Simulation summary

Q: What does hybrid DFT (HSE06) give for F_C in β-SiC (3C polytype, charge +2, spin 1/2, about C3v symmetry, nucleus: Si with 1 F at 1.82 Å and 3 C at 1.83 Å, 3.54 Å from the atom with the most spin) (remark: probably depends on the cell's size)?
A: The integrated spin magnetization in the atom's Voronoi volume is 0.035 electrons, the atomic s spin population ρ_s (PAW sphere) is 0.001 electrons, the integrated p spin density inside the atomic PAW sphere is 0.016 electrons and the d-projected spin magnetization within the atom's PAW sphere is 0.001 electrons.

Task: estimate the PBEsol on HSE06 geometries result for interstitial F next to interstitial O in diamond cubic Si (space group Fd-3m) (charge 0, spin 1/2, about Cs symmetry, nucleus: Si with 4 Si at 2.34 to 2.36 Å, 5.39 Å from the atom with the most spin, mean of 2 alike) (remark: this charge is never the stable one).
Answer: integrated spin magnetization in the atom's Voronoi volume 0.026 electrons

Task: estimate the hybrid DFT (HSE06) result for Hᵢ in β-Si₃N₄ (charge 0, spin 1/2, about C3h symmetry, nucleus: Si with 4 N at 1.73 to 1.74 Å, 2.68 Å from the atom with the most spin, mean of 3 alike) (remark: this charge is never the stable one).
Answer: integrated spin magnetization in the atom's Voronoi volume -0.001 electrons, integrated p spin density inside the atomic PAW sphere -0.001 electrons and d-projected spin magnetization within the atom's PAW sphere -0.001 electrons

Q: What does PBEsol on HSE06 geometries give for the (V_O + V_O) complex in monoclinic HfO₂ (charge -1, spin 1/2, on the O site with 4 Hf at a mean 2.20 Å and the O site with 4 Hf at a mean 2.20 Å, about Ci symmetry, nucleus: Hf with 5 O at 2.05 to 2.25 Å, with the most spin, mean of 2 alike)?
A: The integrated spin magnetization in the atom's Voronoi volume is 0.245 electrons.

Task: estimate the DD-PBE0 on HSE06 geometries result for Al on Si's site in alpha-quartz SiO2 (space group P3221) (charge 0, spin 1/2, about C1 symmetry, nucleus: Si with 4 O at 1.60 to 1.62 Å, 3.99 Å from the atom with the most spin) (remark: HSE06, which gave the structure, may spread the hole too far).
Answer: integrated spin magnetization in the atom's Voronoi volume 0.000 electrons